Simulation summary

## Ru2 Si1 (space group Pnma), freestanding 0.44-nm-thick (100)-oriented thin film, 10-atomic-layer slab, both surfaces Ru-terminated, unrelaxed spacing of 0.18 Å to the subsurface Si layer, T = 300 K, transport along [010]
RPBE on rescaled r²SCAN geometries results
remark: not checked against measurements; functionals differ widely on its moments
G_ball/W: 4.92 G₀/nm
Sharvin conductance per unit area: 0.859 ×10¹⁵ S/m²
ratio of ballistic conductance per cross-sectional area to that of the bulk: 1.16
conductivity relative to bulk at the same constant relaxation time: 0.893
majority-spin fraction of the ballistic conductance: 46 %

## inward diffusion of H at the Nb(110) surface, 1.6 H atoms/nm², from its most stable site up to 2.15 Å deep to that 2.15 to 4.3 Å deep, no tunneling
BEEF-vdW + harmonic transition-state theory on rescaled rev-vdW-DF2 geometries and vibrations results
decadic logarithm of the 200 °C rate coefficient in s⁻¹: 12.0
decadic logarithm of the 300 °C rate coefficient in s⁻¹: 12.2
decadic logarithm of the 400 °C rate coefficient in s⁻¹: 12.4

## the aqueous cleavage of the Si-N bond of Si(NH2)-NH at a corner of the cage Si4(NH)6, whose other corners bear H (a cluster model of silicon nitride) by acid hydrolysis with H3O⁺, 3 further explicit waters, etchant at 1 mol/L, an alternative to the lowest path found, direct path with no adduct
LC-ωPBE-D3(BJ)/SMD//B3LYP-D4 results
remark: this method missed its lab check; ωB97M-V's Si-N barriers are far below those from measured etch rates
Gibbs free energy barrier at 25 °C (largest rise from the reactants or any preceding minimum): 25.2 kJ mol⁻¹

## low-density a-SiO2, one HF molecule, in the ring of 13 Si and 13 O forming one cell's limiting constriction, whose centre lies 2.92 Å from the nearest atom of the undistorted network, shortest contact 2.60 Å for H···O
transition-state theory on r²SCAN+rVV10 results
remark: not checked against measurements; the glass is a bond-switching model; may hold only below about 10^4 Pa; a lower path may be missing; uncertain by an order of magnitude or more; a real film may be far more permeable
log10 permeability coefficient (mol m⁻¹ s⁻¹ Pa⁻¹) for that cell at 25 °C, dilute gas: -9.9

## CF4/Si(111):CH3, with each top-layer Si bonded to a single CH3, coverage 0.87 × 10¹⁴ cm⁻², molecular state
rev-vdW-DF2//r²SCAN+rVV10 results
remark: not checked against measurements
adsorption energy, negative when adsorption is favourable: -0.12 eV

## oxygen vacancy in amorphous In–Ga–Zn–O (In:Ga:Zn = 3:1:2), Fermi energy at EC, chemical potential set by ½O2
HISS results
remark: a learned potential made the glass; not checked against measurements
standard deviation among samples of the sum E_f(most stable site) + long-range Em, charge +2: 0.27 eV

## gas-phase ligand exchange SiH3N(CH3)2 + Zn(C2H5)2 → SiH3CH2CH3 + Zn(N(CH3)2)(C2H5)
PBE0-D3(BJ)//ωB97X-D3(BJ) results
remark: not checked against measurements
reaction enthalpy ΔHr (298 K): 9.1 kJ mol⁻¹

## the gas-phase dissociative electron attachment e⁻ + HfCl2(NMe2) → HfCl2 + NMe2⁻
ωB97M-V//ωB97X-D3(BJ) results
remark: not checked against measurements
thermochemical threshold Eth(0 K): 3.47 eV

## TiSi2 (titanium disilicide) (space group Fddd), Vac_{Si}× defect, Δμ_Si = 0 relative to the pure element
DFT (r2SCAN) results
remark: not checked against measurements
E_form: 2.46 eV

## F-terminated β-Ga2O3(010) (11.6 F/nm²), ligand transfer F* + SiCl4 → Cl* + SiFCl3, which hands Cl to a top Ga atom (originally bonded to 3 F and 2 O; already with 2 Cl in place of as many F), 1.37 nm² supercell
r²SCAN+rVV10 results
remark: other bonds change too; the surface is metastable, as it has a lower form
zero-point vibrational energy correction to the overall reaction energy, separated reactants to separated products: 0.02 eV

## the aqueous conversion of [ZnF(OH)(H2O)3] (trigonal bipyramidal, singlet) to [ZnF(OH)(H2O)4] (octahedral, singlet), balanced by liquid water
r²SCAN-D4/SMD//B3LYP-D4 with no outer waters results
remark: not checked against measurements
ΔG° at 25 °C: 9.7 kJ mol⁻¹

## gas-phase dissociative electron attachment e⁻ + InH(NEtMe) → InH + NEtMe⁻
ωB97M-V//ωB97X-D3(BJ) results
remark: not checked against measurements
thermochemical threshold Eth(0 K): 0.48 eV

## bare Ru(0001), full inhibitor layer of 1,3-dimethylimidazol-2-ylidene (bound by IMe → C5H7N2* + ½ H2), 1.57 nm² cell, 3.8 molecules per nm²
rev-vdW-DF2//r²SCAN+rVV10 results
remark: r2SCAN+rVV10 missed its lab check on layers' densities and losses
mean reaction energy per molecule: -1.87 eV
reaction energy for returning the most weakly bound molecule to the layer: -0.71 eV

## 3C-SiC (space group F-43m), Al on Si's site, with the pure elements as reservoirs
r²SCAN with HSE06 band edges results
remark: not checked against measurements
defect formation energy at mid-gap: 1.34 eV
most stable charge state with the Fermi level at midgap: -1 e

## perovskite-structured PbSnO3, stress-free R3c reference state, axes apc ≤ bpc ≤ cpc, monodomain at 0 K, fixed-strain boundary conditions
DFT-LDA results
remark: not checked against measurements; the cell is polar, so this may be a frozen ferroelectric's response
static dielectric tensor component εaa: 49.8
b-axis static dielectric constant: 50.3
static εr along c: 50.3

## OH-covered monoclinic HfO2(-111) (2.3 terminal OH nm⁻², 2.3 bridging OH nm⁻²), band of the rock of CH3 bonded to Si (the highest in wavenumber of 3 such; 3 modes per cell) at the reacting site after the step O-H* + SiMe3(NMe2) → O-SiMe3* + HNMe2, 1.3 nm² surface cell
r²SCAN+rVV10 results
remark: not checked against measurements; the product may have lower forms
IR band intensity per simulation cell (electric field along the surface normal): 0.5 km/mol

## substitutional Al on the Hf site at the 90° head-to-tail (011) domain wall of orthorhombic Pca2_1 HfO2, (a,c,b) twin with b and c interchanged, q = -1, defect site (0, 0, 0) in the nonpolar reference cell, 1 defect per 74 Å² of DW, DW migration with each O staying inside its cation tetrahedron
r²SCAN+rVV10 results
remark: not checked against measurements; the periodic cell distorts the wall's potential step; the wall slides freely from some places; uncorrected for its images' field, which can attract the wall
migration barrier for the domain-wall step through the defect, easier direction: 0.001 eV
Ea for the wall step through the defect, harder direction: 0.259 eV
ΔE_barrier for the DW to pass the defect, overall, easier direction: 0.395 eV
largest overall uphill energy for the domain wall to get past the defect, harder of the two directions: 0.432 eV

## H_i at the a-SiO2/a-InGaZnO4 interface (model no. 2), 1.5 Å into the amorphous SiO2 from interface 1, bonded to 1 O at charge +1, bonded to 1 O at charge -1, Fermi level at the VBM of amorphous InGaZnO4, against H2 molecules
hybrid DFT (HSE06) results
remark: one site in one model; includes a wider rearrangement of the stack; the H stays a proton, with its electrons on the stack's own atoms; not checked against measurements
defect formation energy in charge state -1: 3.56 eV

## elementary step Ta(CH3)3Cl2* + SiCl3* → Ta(CH3)3Cl* + SiCl4* on Si-terminated TaSi2(10-12)
RPBE//rev-vdW-DF2 results
remark: this method puts whole depositions too far uphill
reaction energy with each species adsorbed separately: -0.03 eV

## amorphous oxide with a metal composition of In:Ga:Zn = 3:1:1, In atom (bonded to 6 O; 4.00 Å from the defect) at an O vacancy holding two H (charge 0; as two H on metals; the missing O was bonded to 2 In and 2 Zn; nearest metals Zn at 1.9 Å, In at 2.2 Å, Zn at 2.5 Å, In at 2.5 Å and Zn at 3.0 Å)
LAK on r²SCAN geometries results
remark: such values missed their lab check, which had only other elements; a learned potential made the glass
QCC C_Q for In-115: 142 MHz

## amorphous InGaZnO4 (cooled at 270 K/ps), Zn atom (bonded to 4 O; 2.72 Å from the defect) at interstitial H (charge -1; as a hydroxyl; nearest metals Zn at 2.6 Å, Zn at 2.7 Å, Zn at 2.8 Å, In at 2.9 Å and In at 3.3 Å)
HSE06 on r²SCAN geometries results
remark: such values missed their lab check; a learned potential made the glass; metals trap two of the electrons, and in HSE06 such forms are almost never as stable as charge +1; includes a lasting rearrangement of the glass
⁶⁷Zn quadrupolar coupling constant C_Q: -20.8 MHz

## dissociative (e,2e) reaction of gas-phase CH2CN leading to neutral CHCN and the H⁺ ion, parent molecule: cyanomethyl radical
B2GP-PLYP-D3(BJ)//ωB97X-D3(BJ) results
remark: not checked against measurements; spin-contaminated
thermochemical threshold Eth(0 K): 18.03 eV

## aqueous cleavage of the Si-H bond of SiH-H on an edge of a ten-atom cage cut from silicon and capped with H, as on a (100) face (a cluster model of silicon) by HF2⁻, 3 extra explicit H2O, [etchant] = 1 M, associative pathway
LC-ωPBE-D3(BJ)/SMD//B3LYP-D4 results
remark: this method missed its lab check; the change with temperature is unreliable; a structure keeps a stray imaginary mode; the vibrations don't confirm a saddle; B3LYP-D4 and ωB97M-V disagree, so the saddle may be misplaced
log10 of the Eyring rate constant per bond (s⁻¹) at 80 °C and 1 M etchant: -4.5

## amorphous oxide with a metal composition of In:Ga:Zn = 5:1:6, 18 O atoms (those within 4 Å of the defect) at an O vacancy holding one H (charge -1; as H on metal; the missing O was bonded to 1 In and 3 Zn; nearest metals Zn at 1.6 Å, Zn at 1.8 Å, In at 2.0 Å, Zn at 2.2 Å and Zn at 3.1 Å)
DFT (r2SCAN) results
remark: not checked against measurements; a learned potential made the glass; it may ionize in a larger cell; metals trap two of the electrons, and in HSE06 such forms are almost never as stable as charge +1; without the cell's charged background, about 0.2 eV higher per unit of positive charge
mean O 1s ΔBE (initial state, same atoms, defective minus defect-free): -0.05 eV